Simulation summary

When TaMnSe5 [P21/m] (+1.5% uniaxial strain along [010], other dimensions held) is calculated with DFT-HSE06 (remark: not the ground state), the magnetic moment is 0.56 μB/atom. When Ir4In3Sn3 [P2/m] is calculated with DFT-HSE06, the calculated band gap is 0.00 eV. We ran DFT-r2SCAN on BaLa2Ir [R-3m] (+1% biaxial strain in the (0001) plane, other dimensions held) and found that its density of states within about 0.2 eV of the Fermi level is 0.871 states/eV per atom, its mean Fermi velocity is 3.076 10⁵ m/s, its energy relative to the unstrained cell is 1.592 meV/atom and its mean in-plane stress, positive in tension is 0.655 GPa. We ran DFT-r2SCAN on InGa2Al3P6 [R3] and found that its calculated smallest direct gap is 2.080 eV.